DFT results

ωB97M-V//ωB97X-D3(BJ) predicts that gaseous Mo(OMe)3 (name: trimethoxomolybdenum) (remark: not checked against measurements) has an ionisation energy (vertical) of 7.74 eV, a vertical electron affinity of 0.28 eV, an adiabatic EA of 0.43 eV and a vertical detachment energy of the anion of 0.51 eV.
r2SCAN predicts that B27-TiB (remark: not checked against measurements) has a ballistic conductance per unit area across the (001) plane of 0.557 ×10¹⁵ S/m², a ballistic conductance per unit area across the (100) plane of 0.509 ×10¹⁵ S/m², a ballistic conductance per unit area across the (010) plane of 1.02 ×10¹⁵ S/m², a ballistic conductance per unit area across the (110) plane of 0.941 ×10¹⁵ S/m², a ballistic conductance per unit area across the (101) plane of 0.532 ×10¹⁵ S/m² and a ballistic conductance per unit area across the (011) plane of 0.896 ×10¹⁵ S/m².
HSE06 on r2SCAN geometries predicts that a Zn atom (bonded to 4 O at 1.92 to 2.00 Å) in a-InGaZnO4 (no defects, quench #1) (remark: such values missed their lab check; a learned potential made the glass) has a ⁶⁷Zn quadrupolar coupling constant C_Q of 30.1 MHz.
r2SCAN molecular dynamics gives the recoil ejection of Cl from the surface of aluminum (111) (clean starting surface, added chlorine coverage 4.8 nm⁻²) (outermost Cl coordinated to 1 Al of the surface, one run after a 6.594 eV kick straight out along the normal, lateral cell area 0.83 nm², 0 K) a kinetic energy of the chlorine atom's motion normal to the surface at 9.07 fs into the trajectory of 5.45 eV, a kinetic energy of the chlorine atom's motion normal to the surface at 19.7 fs into the trajectory of 3.87 eV, a kinetic energy of the chlorine atom's motion normal to the surface at 32.45 fs into the trajectory of 2.61 eV, a kinetic energy of the chlorine atom's motion normal to the surface at 45.23 fs into the trajectory of 1.89 eV, a kinetic energy of the chlorine atom's motion normal to the surface at 63.21 fs into the trajectory of 1.40 eV and a kinetic energy of the chlorine atom's motion normal to the surface at 80.18 fs into the trajectory of 1.16 eV.
r2SCAN gives an O atom (bonded to 1 In and 2 Ga; to 2 In and 2 Ga without the defect; 3.61 Å from the defect) at an O vacancy (charge +2; the missing O was bonded to 2 In and 1 Ga; nearest metals In at 2.3 Å, Ga at 2.4 Å, In at 2.4 Å, In at 2.7 Å and Ga at 3.5 Å) in amorphous In-Ga-Zn-O (In:Ga:Zn = 2:1:1) (remark: not checked against measurements; a learned potential made the glass; includes a lasting rearrangement of the glass; without the cell's charged background, about 0.2 eV higher per unit of positive charge; with the core hole its sign may differ) an initial-state chemical shift of the O 1s binding energy from its mean in the defect-free film of 0.65 eV and a ΔEB(O 1s, initial state) with respect to the same site in the defect-free cell of -0.10 eV.
transition-state theory on rev-vdW-DF2//r2SCAN+rVV10 gives the reaction O-H* + O-SiH2(NEt2)* → (O)2SiH2* + HNEt2 (later ligand exchange; following O-H* + SiH2(NEt2)2 → O-SiH2(NEt2)* + HNEt2; the grafted Si is bonded to one O of the surface) on amorphous SiO2 with 4.1 OH per nm² (1.45 nm² cell) (remark: r2SCAN+rVV10 missed its lab check on barriers; may be largely strain; one patch of a glass that a learned potential made) a log10(k/s⁻¹) at 100 °C of 5.2, a log10(k/s⁻¹) at 200 °C of 6.7, a log10(k/s⁻¹) at 300 °C of 7.7 and a log10(k/s⁻¹) at 400 °C of 8.4.
HSE06 ΔSCF on r2SCAN geometries predicts that an O atom (neighbours In at 2.11 Å (which has 5 O), In at 2.16 Å (5 O), In at 2.25 Å (5 O), In at 2.37 Å (5 O); 2.83 Å from the defect) at an O vacancy holding one H (charge +1; as H on metal; the missing O was bonded to 4 In; nearest metals In at 2.1 Å, In at 2.2 Å, In at 2.3 Å, In at 3.0 Å and Ga at 3.3 Å) in non-crystalline In-Ga oxide of metal composition In:Ga = 3:1 (remark: not checked against measurements; a learned potential made the glass; without the cell's charged background, about 0.2 eV higher per unit of positive charge) has a core-electron binding energy shift ΔCEBE of O 1s from the O mean in the defect-free film of 0.02 eV.
rev-vdW-DF2 predicts that Ga(C7H13N)Cl2H(s) (C7H13N = C1CN2CCC1CC2 in SMILES notation) (molecular crystal, space group Pbcm, 4 formula units per primitive cell) (remark: this method missed its lab check on differences between like compounds; melting and decomposition are ignored; this method overstates metal-organics' vapor pressures, on average over tenfold; this functional's sublimation energies depend on the pseudopotentials) has a decimal logarithm of the saturated vapour pressure in Pa at 25 °C of -3.7, a decimal logarithm of the saturated vapour pressure in Pa at 100 °C of 0.0, a decimal logarithm of the saturated vapour pressure in Pa at 150 °C of 1.8, a decimal logarithm of the saturated vapour pressure in Pa at 200 °C of 3.1 and a T_sub(P_vap = 1 Torr) of 435 K.
LDA gives HfO2 in space group Pca2₁ (No. 29) (pinned to the (011) surface mesh of the polar phase at -2% biaxial strain, own lowest-energy film orientation) (remark: not checked against measurements) an energy difference from the polar Pca2_1 film, E − E_film(Pca2_1) of 0.0 meV per formula unit.
r2SCAN gives Si(Al)-B(Al) in wurtzite AlN (space group P63mc, hexagonal) (lowest-energy configuration for each charge state) (remark: not checked against measurements) a relaxation volume for q = -1, EF at the VBM of -4.7 Å3, a relaxation volume for q = -1, EF at the CBM of -11.4 Å3, a strain derivative of the defect formation energy, dE_f/dε, for biaxial tension in the (001) plane, q = -1, EF at the VBM of -2 meV/%, a strain sensitivity of the defect formation energy under [100] uniaxial tensile stress, signed minimum over orientations (q = -1, Fermi level at VBM) of -60 meV/% and a maximum strain derivative of the defect formation energy over orientations, uniaxial tension along [100], charge state -1, Fermi level at the VBM of 89 meV/%.
LC-ωPBE-D3(BJ)/SMD//B3LYP-D4 gives the aqueous oxidation of the Si-Ge bond of SiH2(OH)-Ge(GeH3)3 (a cluster model of SiGe) by H2O2 (3 further explicit waters, etchant at 1 mol/L, multistep oxidation) (remark: this method missed its lab check; the change with temperature is unreliable; ωB97M-V's barriers for Ge and SiGe are far above those from measured etch rates) a log₁₀(k_TST/s⁻¹) per bond (80 °C, [etchant] = 1 M) of -4.4.
transition-state theory on r2SCAN-D4//PBE0-D3(BJ) predicts that the gas-phase reaction SiMe3(NEt2) + HF → SiMe2F(NEt2) + CH4 (remark: not checked against measurements; the barrier from the reactants' complex may be much higher) has a log10 k_eff (s⁻¹) per molecule at 100 Pa co-reactant pressure and 200 °C of -10.8, a log10 k_eff (s⁻¹) per molecule at 100 Pa co-reactant pressure and 300 °C of -8.6 and a log10 k_eff (s⁻¹) per molecule at 100 Pa co-reactant pressure and 400 °C of -7.0.